According to r²SCAN+rVV10//rev-vdW-DF2, CCHCHC(C)C adsorbed on Ru(10-15) (remark: the same calculation in rev-vdW-DF2 missed its lab check) has a formation energy w.r.t. CH₄(g) + H₂(g) of 6.96 eV.